DFT results

## amorphous SiO2 with 4.1 Si-CH3 per nm², surface O atom (bonded to Si, and to Hf of the adsorbate; 1.0 Å below the adsorbate-free surface's top heavy atom) beside reacted Hf(OiPr)4 (split into C9H21HfO3 (on O) and C3H7O (on Si)), coverage 0.34 per nm²
r2SCAN+rVV10 results
remark: one small patch, and a learned potential made the glass; other products may be lower
length of the O–Si bond: 1.59 Å
distance from surface O to the bonded Hf atom of the adsorbate: 2.00 Å